Crystal & Space group & System & Theory & Result \\
\hline
gamma-Nb₄N₃ & I4/mmm & (100) slab, 6.5 Å thick layer & GGA-PBEsol & work function Φ 3.41 eV \\
triclinic HfZr₃O₈ & P1 & - & GGA-PBE & energy relative to the composition-weighted average of HfO₂ and ZrO₂ in their P21/c forms 0.616 meV atom⁻¹ \\